First-principles data

| Formula | Symmetry | System | Theory | Remark | Result |
|---|---|---|---|---|---|
| Pt2Sn3(11-20) surface | R-3c, rhombohedral | film thickness 10.2 Å | r2SCAN+SOC | - | average DOS within approximately ±0.2 eV of the Fermi level 0.472 states/eV per atom |
| La3Ni2Ge2 | Immm, orthorhombic | - | HSE06 | - | average DOS within approximately ±0.2 eV of the Fermi level 0.597 states/eV per atom |
| K2Pd2CoS4 | Fmmm, orthorhombic | - | PBEsol+SOC | - | average DOS within approximately ±0.2 eV of the Fermi level 0.351 states/eV per atom; largest atomic spin magnetic moment 0.941 μB; largest absolute orbital contribution to an atom's magnetic moment 0.136 μB |
| Ag5Al | - | (10-10) film, about 9 Å thick ({11-20} on the underlying hexagonal axes), with Li for the outermost Ag | vdW-DF-C09 | doubtful | average DOS within approximately ±0.2 eV of the Fermi level 0.356 states/eV per atom |
| Nb2W2Mo | Fmm2, orthorhombic | - | rev-vdW-DF2 | - | average DOS within approximately ±0.2 eV of the Fermi level 0.547 states/eV per atom |
| SrMgPd2Ga(100) surface | I-4m2, tetragonal | film thickness 4.2 Å | PBEsol | doubtful | average DOS within approximately ±0.2 eV of the Fermi level 0.433 states/eV per atom |
| TaRh2Al(110) surface | P4/mmm, tetragonal | film thickness 6.1 Å | PBEsol | doubtful | average DOS within approximately ±0.2 eV of the Fermi level 0.690 states/eV per atom |
| CoPt3Ni2 | C2/m | (100) surface, 19.4 Å film | HSE06 | - | average DOS within approximately ±0.2 eV of the Fermi level 0.240 states/eV per atom; spin polarisation in the vicinity of the Fermi level 5.54 %; largest atomic spin magnetic moment 2.445 μB |